Simulation summary

With DFT-PBEsol, we obtain for Ni randomly substituted for Ru in ruthenium monoaluminide in Pm-3m, cubic (11.8 per 100 lattice sites, or 24% of the Ru sites) a density of states at the Fermi level of 0.56 states/(eV atom).